Relaxed structures from a DFT study of these cases:
- C on O's site with added H near the interface of amorphous Al2O3 on amorphous InGaZnO4
- C on O's site near the interface of amorphous Al2O3 on amorphous InGaZnO4

They can include metastable forms and reference structures, such as a clean host or a free molecule. Learned potentials proposed many of the starting structures, and made any amorphous part.

A periodic cell (Al52CGa20HIn20O157Zn20, charge +7), relaxed in r2SCAN:
271
Lattice="11 0 0 0 11 0 0 0 25.6374" pbc="T T T"
Ga 8.399 3.545 0.014
In 2.449 3.887 0.281
O 7.555 9.464 0.319
O 0.158 10.634 0.448
Zn 6.885 0.241 0.744
O 5.82 7.036 0.743
Zn 3.624 0.759 0.788
In 3.646 7.334 0.95
In 9.526 9.434 0.928
Ga 5.748 5.078 0.977
O 1.489 7.804 1.048
O 5.842 3.044 1.181
O 9.15 2.503 1.324
O 9.076 5.147 1.339
O 3.869 5.178 1.317
In 10.964 6.244 1.386
Zn 1.536 9.759 1.388
Zn 0.038 2.693 1.453
O 3.384 10.034 1.668
O 3.148 2.416 1.861
O 1.044 4.362 1.989
O 9.541 7.809 2.403
O 6 0.371 2.547
Zn 8.112 6.404 2.47
O 0.661 1.275 2.636
O 8.936 10.702 2.61
O 6.441 5.282 2.719
Ga 5.994 2.239 2.789
Zn 8.898 3.646 2.831
Zn 3.855 4.155 3.018
O 4.096 7.581 2.952
Ga 2.281 1.749 3.332
In 4.38 9.707 3.431
Ga 10.41 0.28 3.502
O 0.706 6.632 3.519
O 7.625 2.422 3.73
O 0.493 9.711 3.738
Ga 1.088 4.697 3.847
Ga 10.552 8.129 3.92
In 5.724 6.761 3.99
Zn 2.55 7.119 4.026
O 4.808 2.799 4.077
O 10.258 4.1 4.122
In 7.399 10.717 4.062
O 3.225 0.439 4.344
O 6.15 8.922 4.269
O 2.951 5.219 4.406
O 7.929 6.607 4.506
H 7.462 2.69 4.646
O 1.681 2.968 4.597
O 3.053 8.694 5.068
Zn 1.831 10.172 5.133
O 10.068 1.014 5.16
Ga 4.55 1.45 5.353
In 9.653 5.63 5.386
O 8.59 9.705 5.453
O 6.172 0.644 5.583
Zn 10.879 2.679 5.551
O 10.28 7.636 5.694
O 0.729 5.233 5.997
In 7.536 8.014 6.029
O 8.547 3.899 6.144
O 5.432 6.898 6.117
In 2.5 4.058 6.334
Zn 0.906 6.995 6.545
O 3.589 2.192 6.701
C 7.783 4.634 6.843
O 0.996 10.671 6.83
In 9.788 10.692 6.804
In 4.125 8.387 6.873
O 8.158 5.864 7.122
O 0.836 2.824 7.289
O 6.71 4.155 7.321
O 4.244 10.422 7.284
Zn 2.006 1.253 7.517
Zn 5.359 5.648 7.601
O 2.05 7.91 7.632
In 6.353 10.899 7.59
O 3.87 4.504 7.828
O 6.908 8.854 7.783
O 8.38 0.553 8.014
Ga 1.065 9.4 8.182
Ga 4.277 2.768 8.518
O 10.296 9.127 8.512
O 5.932 1.854 8.554
In 7.908 2.476 8.558
O 4.324 8.312 9.018
O 3.234 1.224 9.139
O 9.125 4.007 9.055
Ga 3.952 10.285 9.174
In 0.177 3.284 9.301
Zn 8.111 5.592 9.335
O 0.014 1.117 9.434
O 6.117 6.027 9.388
Zn 2.463 7.592 9.634
O 2.131 9.808 9.596
In 6.365 8.293 9.77
O 5.718 10.464 9.818
O 2.029 3.952 9.927
Ga 10.084 8.01 10.056
O 0.597 6.989 10.247
O 8.37 7.262 10.224
Zn 1.682 0.568 10.275
O 4.68 3.431 10.344
In 9.56 0.265 10.599
Zn 6.023 1.32 10.553
O 8.022 1.69 10.6
Ga 4.863 5.268 10.585
O 3.375 6.424 10.812
Ga 3.026 3.036 11.241
O 10.824 3.788 11.331
O 9.868 9.391 11.311
In 1.306 5.364 11.548
O 2.248 1.477 11.795
O 3.451 9.38 11.921
In 9.085 2.948 11.97
O 5.972 8.533 11.984
Zn 7.575 6.433 12.125
Ga 4.304 7.569 12.065
O 5.547 5.979 12.169
O 5.208 1.276 12.257
O 10.168 1.113 12.548
O 2.908 4.298 12.542
O 8.11 4.659 12.474
Zn 5.003 10.384 12.495
Ga 0.987 1.262 13.089
Ga 9.857 8.915 13.107
O 8.329 7.831 13.264
O 0.585 8.226 13.35
Ga 2.296 9.116 13.349
O 0.424 5.534 13.508
O 3.28 7.321 13.532
Zn 4.356 4.952 13.562
Ga 5.952 2.047 13.71
O 7.847 2.212 13.728
Ga 6.726 8.51 13.863
O 1.45 10.732 13.935
O 5.884 3.839 14.042
Al 7.692 4.162 14.133
O 6.273 10.265 14.104
O 0.876 2.622 14.25
Al 0.031 4.13 14.429
O 9.527 9.982 14.547
Al 0.634 6.924 14.557
In 9.271 1.055 14.855
O 9.363 3.879 14.909
O 7.438 5.665 15.079
O 3.091 9.247 15.103
Al 3.635 7.534 15.35
O 5.749 7.674 15.271
O 5.349 1.496 15.392
O 4.156 5.73 15.414
O 10.202 7.23 15.534
O 1.952 6.732 15.656
Al 1.921 10.429 15.696
Al 6.176 10.972 15.732
O 3.05 3.413 15.809
Al 5.838 5.78 15.932
Al 9.843 8.979 16.008
Al 1.375 2.53 16.085
O 0.667 4.306 16.111
Al 2.504 5.073 16.107
Al 8.658 6.505 16.097
O 7.837 0.31 16.273
O 2.198 1.018 16.287
O 10.498 1.917 16.389
Al 4.599 2.806 16.409
O 8.224 8.278 16.373
O 0.428 9.684 16.412
Al 9.71 3.529 16.785
O 5.746 4.147 16.819
O 5.527 9.785 16.841
Al 6.558 8.286 16.981
O 8.923 5.149 17.243
O 8.049 2.801 17.29
O 3.919 7.696 17.275
O 6.678 6.449 17.43
Al 7.27 4.33 17.691
O 2.69 10.184 17.682
Al 7.926 1.142 17.841
O 4.265 1.931 17.887
O 2.504 5.236 17.858
Al 4.161 9.337 17.853
Al 2.618 1.058 18.14
O 1.497 2.576 18.084
Al 0.944 9.597 18.126
Al 2.73 6.898 18.34
O 10.299 3.498 18.582
O 1.371 7.957 18.581
O 6.493 0.547 18.68
Al 1.181 4.317 18.675
O 10.207 9.111 18.669
O 9.354 0.843 18.84
Al 10.916 1.809 18.833
O 6.808 8.552 18.751
O 0.883 0.214 18.935
O 0.14 5.721 19.058
Al 7.25 6.842 19.185
Al 9.456 5.044 19.332
Al 10.715 7.454 19.336
Al 5.083 1.518 19.414
O 7.507 4.721 19.392
O 8.975 6.831 19.412
O 4.569 9.363 19.632
Al 9.525 10.321 19.746
Al 6.422 9.997 19.808
O 3.369 0.875 19.878
O 3.514 6.751 19.905
O 1.992 4.211 20.31
O 5.92 2.837 20.376
O 5.99 6.409 20.355
O 0.5 1.904 20.627
O 8.026 10.188 20.577
Al 4.872 7.774 20.687
Al 1.018 0.199 20.815
Al 6.145 4.653 20.757
O 5.586 0.358 20.908
Al 3.022 5.48 21.01
O 0.16 7.516 21.047
O 2.123 9.821 21.016
Al 3.826 10.482 20.965
O 9.753 4.696 21.097
O 10.509 10.382 21.188
Al 1.437 3.048 21.509
O 6.206 8.764 21.474
O 4.422 4.587 21.632
Al 6.469 1.729 21.685
Al 0.154 5.797 21.785
Al 1.755 8.145 21.796
O 3.693 8.191 22.002
O 1.932 6.299 22.116
Al 7.639 9.479 22.131
O 8.174 2.123 22.173
Al 8.76 3.846 22.28
O 7.206 4.729 22.264
O 2.807 2.375 22.45
O 0.683 4.1 22.636
O 3.965 10.835 22.813
O 1.021 0.398 22.936
Al 4.189 3.387 22.901
Al 10.644 10.018 22.916
O 9.101 8.938 22.981
O 5.614 2.349 23.115
O 7.06 10.897 23.158
O 10.286 6.078 23.331
Al 2.658 0.842 23.353
O 0.853 8.672 23.37
O 5.176 6.284 23.646
Al 4.289 7.729 23.563
Al 8.321 1.117 23.662
Al 6.729 5.638 23.701
Al 5.39 10.649 23.829
Al 9.385 7.439 23.879
O 9.849 0.37 24.013
O 9.297 3.793 24.029
Al 10.984 4.455 24.171
O 7.707 7.031 24.289
O 5.397 8.955 24.332
O 4.089 3.454 24.681
O 2.96 7.62 24.672
Al 0.475 0.921 24.791
Al 1.162 7.546 24.801
O 2.297 0.882 25.045
Al 5.728 2.541 24.999
O 7.5 1.852 25.054
O 6.765 4.462 25.087
O 0.559 2.827 25.161
O 1.021 5.572 25.185
O 5.23 0.721 25.265
Al 6.648 8.11 25.271
O 10.304 7.783 25.362

A periodic cell (Al52CGa20HIn20O157Zn20, charge +7), relaxed in r2SCAN:
271
Lattice="11 0 0 0 11 0 0 0 25.6374" pbc="T T T"
Ga 8.459 3.603 0.098
O 7.526 9.453 0.269
In 2.493 3.827 0.445
Zn 3.51 0.346 0.574
Zn 6.915 0.262 0.798
O 9.235 5.3 0.836
O 6.012 6.988 0.818
O 0.08 10.713 0.836
In 9.477 9.395 0.874
Ga 5.798 4.961 1.073
In 3.71 7.298 1.093
O 1.522 7.682 1.121
O 5.848 3.007 1.202
O 3.957 5.081 1.547
In 0.033 6.211 1.452
O 3.366 9.681 1.573
O 3.188 2.007 1.692
O 8.921 2.785 1.707
Zn 8.039 6.585 1.665
Zn 1.419 9.554 1.653
Zn 10.821 2.968 1.773
O 1.019 4.439 2.261
Ga 4.987 2.024 2.436
O 9.408 7.814 2.353
O 5.843 0.383 2.518
O 8.799 10.755 2.516
O 6.891 5.321 2.625
O 0.68 1.495 2.735
Zn 8.323 3.934 3.115
O 4.2 7.309 3.131
Ga 10.418 0.296 3.196
Ga 2.36 1.936 3.444
In 4.317 9.565 3.385
Zn 3.993 4.572 3.524
O 0.421 9.665 3.482
O 0.556 6.708 3.646
Ga 10.34 8.083 3.945
O 6.201 8.942 3.871
O 4.188 2.647 3.968
In 7.32 10.664 3.964
In 6.174 6.851 4.089
Zn 2.472 7.125 4.115
Ga 0.785 4.821 4.163
O 3.085 0.318 4.318
O 9.881 4.035 4.41
O 7.03 3.206 4.546
O 1.513 3.058 4.696
O 2.697 5.324 4.7
O 9.914 0.845 4.932
O 8.177 6.614 4.903
O 5.528 4.83 4.964
O 3.009 8.75 5.013
Zn 1.618 10.102 5.01
H 6.438 1.824 5.156
C 6.524 4.096 5.297
O 6.094 0.927 5.389
Zn 10.814 2.444 5.427
Ga 4.231 1.002 5.657
O 10.281 8.524 5.736
O 7.863 9.974 5.869
In 9.268 5.086 6.123
O 0.471 5.337 6.119
O 5.702 7.241 6.25
In 2.339 4.129 6.471
O 7.046 4.31 6.484
In 7.908 7.933 6.511
In 9.794 10.514 6.538
O 3.407 2.188 6.736
In 4.028 8.373 6.789
O 0.997 10.723 6.767
Zn 0.201 7.095 6.864
O 4.489 10.519 6.992
O 0.694 2.819 7.22
Zn 5.527 5.615 7.338
O 9.289 6.657 7.536
O 1.886 7.867 7.558
In 6.633 10.813 7.56
Zn 1.819 1.298 7.701
O 4.01 4.51 7.715
O 8.665 0.648 7.957
Ga 1.088 9.454 8.123
O 6.028 1.93 8.207
O 9.217 4.099 8.243
O 7.411 8.964 8.238
In 7.925 2.585 8.38
Ga 4.332 2.762 8.407
O 10.336 9.3 8.658
O 4.431 8.481 8.838
Ga 4.071 10.407 9.014
O 3.321 1.217 9.116
Zn 8.399 5.74 9.069
In 0.136 3.277 9.19
O 6.314 5.938 9.155
O 0.26 1.129 9.466
Zn 2.503 7.621 9.528
O 2.259 9.83 9.461
O 5.792 10.634 9.685
In 6.414 8.232 9.839
In 9.533 0.095 9.935
O 1.992 3.949 9.851
Ga 10.12 8.021 10.132
O 4.749 3.413 10.234
O 0.675 7.049 10.267
Zn 1.85 0.439 10.422
O 8.136 1.741 10.391
Ga 5.042 5.275 10.415
O 8.489 7.145 10.376
Zn 6.132 1.38 10.533
O 3.61 6.506 10.567
O 10.492 4.046 10.971
Ga 3.069 3.097 11.143
O 9.861 9.514 11.269
In 1.192 5.328 11.468
O 2.272 1.58 11.809
O 5.966 8.586 11.911
O 3.435 9.388 11.886
In 9.127 2.815 11.973
O 5.668 5.977 12.028
Ga 4.343 7.556 11.969
Zn 7.761 6.324 12.114
O 5.252 1.277 12.207
O 2.924 4.421 12.386
O 8.159 4.535 12.493
Zn 4.992 10.393 12.479
O 10.22 1.208 12.744
Ga 1.049 1.285 13.146
Ga 9.862 8.997 13.057
O 8.359 7.844 13.223
O 0.587 8.211 13.296
Ga 2.312 9.081 13.323
Zn 4.381 5.017 13.47
O 0.373 5.471 13.46
O 3.375 7.268 13.46
Ga 5.92 2.048 13.703
O 7.803 2.167 13.741
Ga 6.751 8.479 13.83
O 1.518 10.721 13.922
O 5.861 3.848 14.011
Al 7.705 4.084 14.138
O 6.254 10.222 14.077
O 1.013 2.678 14.271
Al 0.05 4.106 14.481
Al 0.632 6.886 14.488
O 9.563 9.959 14.563
In 9.307 1.049 14.838
O 9.384 3.791 14.932
O 7.48 5.611 15.067
O 3.12 9.189 15.062
O 5.794 7.633 15.245
Al 3.676 7.487 15.311
O 5.34 1.462 15.38
O 4.193 5.698 15.394
O 10.234 7.173 15.508
O 1.982 6.681 15.555
Al 1.978 10.391 15.689
Al 6.189 10.938 15.703
O 3.086 3.395 15.843
Al 5.876 5.731 15.912
Al 9.896 8.925 15.995
Al 1.426 2.514 16.11
O 0.69 4.299 16.148
Al 2.538 5.056 16.108
Al 8.695 6.456 16.088
O 7.843 0.291 16.246
O 2.239 0.986 16.285
O 10.553 1.888 16.401
Al 4.625 2.773 16.425
O 8.272 8.228 16.373
O 0.493 9.618 16.387
Al 9.732 3.483 16.808
O 5.786 4.106 16.811
O 5.57 9.741 16.829
Al 6.607 8.246 16.972
O 8.942 5.109 17.246
O 8.072 2.758 17.309
O 3.947 7.65 17.268
O 6.701 6.41 17.427
Al 7.299 4.293 17.701
O 2.749 10.136 17.659
Al 7.941 1.091 17.828
O 4.304 1.9 17.91
O 2.54 5.213 17.865
Al 4.215 9.286 17.855
Al 2.652 1.014 18.139
O 1.541 2.551 18.085
Al 0.996 9.536 18.106
Al 2.788 6.859 18.37
O 10.315 3.449 18.594
O 1.415 7.902 18.584
O 10.245 9.038 18.623
O 6.517 0.505 18.695
Al 1.208 4.282 18.677
O 9.385 0.77 18.795
Al 10.942 1.758 18.798
O 6.852 8.513 18.751
O 0.931 0.169 18.883
O 0.151 5.676 19.014
Al 7.284 6.802 19.188
Al 10.756 7.396 19.338
Al 5.118 1.479 19.44
O 7.538 4.677 19.408
Al 9.49 4.998 19.355
O 9.004 6.786 19.45
O 4.627 9.31 19.645
Al 9.546 10.248 19.695
Al 6.456 9.96 19.814
O 3.401 0.824 19.886
O 3.546 6.705 19.95
O 5.955 2.796 20.422
O 1.971 4.195 20.358
O 6.033 6.368 20.38
O 0.517 1.857 20.569
O 8.06 10.156 20.567
Al 4.924 7.733 20.727
Al 1.056 0.122 20.765
Al 6.195 4.612 20.792
O 5.623 0.317 20.939
O 2.171 9.69 20.896
Al 3.84 10.424 20.959
O 9.81 4.653 21.131
Al 3.055 5.425 21.052
O 0.221 7.411 21.054
O 10.54 10.263 21.114
Al 1.409 2.981 21.529
O 6.264 8.729 21.515
Al 6.515 1.684 21.726
O 4.466 4.562 21.699
Al 0.214 5.724 21.843
Al 1.81 8.08 21.773
O 3.737 8.137 22.04
Al 7.711 9.466 22.134
O 8.227 2.073 22.22
O 1.986 6.235 22.189
Al 8.823 3.791 22.318
O 7.266 4.688 22.302
O 2.812 2.354 22.477
O 1.092 0.306 22.615
O 0.686 4.002 22.727
O 3.962 10.812 22.812
Al 10.775 10.013 22.867
Al 4.192 3.342 22.95
O 9.186 8.956 23.002
O 5.646 2.318 23.158
O 7.132 10.883 23.186
Al 2.584 0.779 23.282
O 10.362 6.043 23.404
O 0.957 8.633 23.373
Al 4.299 7.703 23.612
Al 8.418 1.097 23.729
Al 6.803 5.603 23.74
O 5.286 6.33 23.757
Al 5.423 10.65 23.796
Al 9.471 7.443 23.886
O 10.006 0.375 24.109
O 9.344 3.687 24.069
Al 0.001 4.428 24.267
O 7.787 7.026 24.291
O 5.375 8.967 24.347
O 4.09 3.433 24.736
Al 1.238 7.485 24.823
O 3.036 7.54 24.788
O 2.127 0.695 24.954
Al 5.762 2.517 25.02
O 7.584 1.805 25.146
O 6.788 4.414 25.122
Al 0.39 0.967 25.191
Al 6.638 8.085 25.2
O 5.223 0.689 25.263
O 1.121 5.483 25.26
O 10.403 7.846 25.349
O 0.503 2.807 25.465

A periodic cell (Al52CGa20HIn20O157Zn20, charge +5), relaxed in r2SCAN:
271
Lattice="11 0 0 0 11 0 0 0 25.6374" pbc="T T T"
Ga 8.372 3.67 0.038
In 2.444 3.906 0.336
O 7.504 9.559 0.31
Zn 3.472 0.402 0.615
Zn 6.873 0.38 0.771
O 5.758 7.09 0.755
O 0.045 10.691 0.801
O 9.405 5.184 0.944
Ga 5.762 5.144 0.998
In 9.434 9.38 0.962
O 5.773 3.139 1.108
In 3.677 7.473 1.135
O 1.526 7.814 1.093
O 3.872 5.16 1.351
In 0.127 6.31 1.443
O 8.758 2.697 1.571
O 3.088 2.144 1.72
Zn 10.598 3.327 1.735
Zn 1.414 9.66 1.704
O 3.37 9.767 1.709
O 1.146 4.518 2.284
O 5.75 0.592 2.425
Ga 4.892 2.241 2.379
O 9.575 7.815 2.424
O 0.406 1.673 2.495
O 6.761 5.311 2.632
Zn 8.601 6.114 2.648
O 8.775 10.774 2.592
Zn 7.999 3.658 2.997
Ga 10.362 0.408 3.242
O 4.077 7.016 3.201
Ga 1.983 2.122 3.289
Zn 3.649 4.909 3.288
O 0.465 9.807 3.524
O 6.113 9.006 3.557
In 4.309 9.978 3.573
O 0.701 6.837 3.701
O 9.673 4.652 3.783
O 4.279 3.014 3.944
In 6.048 6.969 3.943
In 7.177 10.784 3.915
Ga 10.498 8.218 3.983
O 2.84 0.639 4.181
Ga 0.681 4.92 4.176
O 7.088 2.702 4.402
Zn 2.507 7.234 4.372
O 1.254 3.11 4.71
O 8.05 6.785 4.676
O 2.65 5.348 4.867
O 10.177 0.834 5.023
O 3.062 8.947 5.051
Zn 1.635 10.32 5.085
O 5.519 0.367 5.174
Ga 4.165 1.576 5.2
C 6.616 3.248 5.431
O 6.657 4.483 5.716
In 9.013 5.055 5.771
O 10.199 8.479 5.785
O 7.828 10.029 5.758
Zn 10.685 2.495 5.892
O 0.233 5.247 6.046
O 5.568 7.131 6.106
H 6.126 2.589 6.155
In 7.833 7.945 6.419
O 8.94 3.119 6.5
In 2.275 4.109 6.541
In 9.756 10.49 6.543
O 3.412 2.166 6.709
Zn 0.01 6.963 6.902
In 4.021 8.344 6.891
O 0.977 10.68 6.875
Zn 5.501 5.544 7.255
In 6.444 10.831 7.313
O 8.996 6.428 7.388
O 4.371 10.345 7.353
O 0.843 2.835 7.478
O 1.808 7.725 7.529
Zn 1.919 1.214 7.742
O 4.034 4.429 7.715
O 8.607 0.414 8.021
O 7.113 8.945 8.062
Ga 1.054 9.323 8.133
O 6.119 1.848 8.195
In 8.169 2.465 8.332
Ga 4.374 2.661 8.406
O 10.306 9.09 8.668
O 4.343 8.229 9
Zn 8.298 5.628 9.091
O 6.239 5.864 9.078
O 3.329 1.183 9.178
Ga 4.03 10.248 9.201
O 9.166 3.94 9.35
O 0.157 1.042 9.537
In 0.209 3.207 9.494
Zn 2.45 7.458 9.536
O 2.186 9.719 9.506
In 6.396 8.214 9.825
O 2.119 3.888 9.925
O 5.661 10.47 10.047
In 9.464 10.943 9.97
O 4.819 3.322 10.205
Ga 10.126 7.896 10.187
O 0.638 6.866 10.292
O 8.405 7.159 10.312
Zn 1.75 0.352 10.412
Ga 4.99 5.198 10.357
Zn 6.156 1.357 10.489
O 8.124 1.536 10.453
O 3.457 6.321 10.699
Ga 3.176 2.911 11.177
O 9.914 9.402 11.302
O 10.976 3.614 11.541
In 1.43 5.245 11.586
O 2.298 1.422 11.81
In 9.118 2.756 11.901
O 3.465 9.309 11.869
O 5.664 5.906 11.952
Ga 4.327 7.486 11.969
O 5.98 8.464 11.957
Zn 7.728 6.301 12.076
O 5.228 1.326 12.19
Zn 5.089 10.378 12.26
O 3.062 4.185 12.485
O 8.247 4.537 12.475
O 10.182 1.101 12.794
Ga 1.012 1.269 13.106
Ga 9.888 8.95 13.102
O 8.378 7.795 13.23
O 0.629 8.211 13.347
Ga 2.348 9.094 13.321
Zn 4.454 4.976 13.474
O 0.528 5.493 13.523
O 3.381 7.217 13.483
Ga 5.944 2.051 13.679
O 7.828 2.168 13.73
Ga 6.758 8.465 13.796
O 1.538 10.716 13.922
O 5.933 3.851 14.035
O 6.29 10.219 14.021
Al 7.772 4.074 14.112
O 1.021 2.614 14.294
Al 0.096 4.075 14.413
Al 0.697 6.9 14.549
O 9.565 9.917 14.599
In 9.332 1.023 14.822
O 9.433 3.791 14.922
O 7.518 5.596 15.063
O 3.144 9.179 15.068
O 5.814 7.619 15.235
Al 3.71 7.476 15.317
O 5.359 1.455 15.359
O 4.216 5.68 15.402
O 10.272 7.169 15.542
O 2.025 6.7 15.641
Al 6.206 10.924 15.646
Al 1.991 10.389 15.668
O 3.106 3.381 15.85
Al 5.905 5.701 15.892
Al 9.915 8.914 16.036
Al 1.443 2.502 16.103
O 0.715 4.282 16.125
Al 2.561 5.041 16.116
Al 8.723 6.45 16.078
O 7.847 0.29 16.228
O 2.25 0.972 16.299
O 10.565 1.872 16.441
Al 4.646 2.752 16.413
O 8.289 8.206 16.392
O 0.518 9.618 16.393
Al 9.76 3.489 16.78
O 5.798 4.087 16.813
O 5.585 9.743 16.795
Al 6.607 8.233 16.945
O 8.953 5.107 17.245
O 8.091 2.759 17.297
O 3.985 7.654 17.279
O 6.7 6.397 17.416
Al 7.312 4.286 17.689
O 2.769 10.137 17.683
Al 7.939 1.09 17.805
Al 4.242 9.296 17.845
O 4.315 1.886 17.9
O 2.557 5.207 17.879
Al 2.659 1.016 18.141
O 1.556 2.558 18.087
Al 1.021 9.551 18.108
Al 2.791 6.87 18.349
O 10.328 3.464 18.579
O 1.416 7.91 18.573
O 10.246 9.055 18.607
O 6.522 0.502 18.69
Al 10.937 1.762 18.748
Al 1.193 4.292 18.657
O 6.84 8.519 18.728
O 9.376 0.773 18.786
O 0.928 0.184 18.877
O 0.137 5.7 18.951
Al 7.273 6.809 19.164
Al 9.488 5.017 19.319
Al 10.751 7.407 19.311
Al 5.118 1.472 19.432
O 7.536 4.684 19.395
O 8.994 6.803 19.43
O 4.628 9.323 19.64
Al 9.539 10.258 19.69
Al 6.452 9.957 19.806
O 3.401 0.835 19.888
O 3.517 6.743 19.954
O 6.009 6.38 20.34
O 5.956 2.8 20.393
O 1.902 4.243 20.364
O 0.487 1.881 20.551
O 8.053 10.158 20.562
Al 4.911 7.747 20.727
Al 1.036 0.155 20.761
Al 6.171 4.625 20.758
O 5.616 0.318 20.935
O 2.139 9.716 20.87
Al 3.015 5.457 21.038
O 0.209 7.428 21.029
Al 3.817 10.423 20.964
O 9.806 4.681 21.102
O 10.522 10.292 21.116
Al 1.34 3.022 21.527
O 6.267 8.729 21.503
O 4.428 4.554 21.612
Al 6.507 1.692 21.706
Al 1.789 8.12 21.758
Al 0.186 5.764 21.851
O 3.724 8.226 22.024
Al 7.688 9.496 22.141
O 8.21 2.12 22.186
O 1.971 6.281 22.194
Al 8.793 3.845 22.287
O 7.243 4.743 22.268
O 2.753 2.385 22.448
O 1.076 0.333 22.609
O 0.648 4.06 22.738
O 3.923 10.861 22.816
Al 4.155 3.359 22.875
Al 10.749 10.074 22.879
O 9.163 9.016 23.023
O 5.607 2.348 23.104
O 7.105 10.941 23.158
Al 2.544 0.832 23.303
O 0.922 8.681 23.348
O 10.275 6.088 23.381
O 5.212 6.339 23.577
Al 4.294 7.765 23.602
Al 8.393 1.162 23.706
Al 6.763 5.704 23.682
Al 5.394 10.697 23.785
Al 9.422 7.497 23.917
O 9.294 3.735 24.039
O 9.986 0.477 24.111
Al 10.941 4.494 24.278
O 7.722 7.114 24.312
O 5.402 9.012 24.326
O 4.036 3.454 24.651
Al 1.238 7.586 24.807
O 3.026 7.672 24.775
O 2.082 0.791 24.987
Al 5.682 2.566 24.966
O 7.483 1.877 25.062
O 6.774 4.556 25.084
O 5.146 0.744 25.236
O 1.1 5.589 25.212
Al 0.333 1.054 25.27
Al 6.624 8.169 25.299
O 10.382 7.887 25.356
O 0.454 2.927 25.451
